HSE06 gives Hf substituting for Y (8-fold site) in Y5Ge3 (P63/mcm) (1 in 20) a near-Fermi-level density of states (DOS, window half-width ≈ 0.4 eV) of 0.442 states/eV per atom.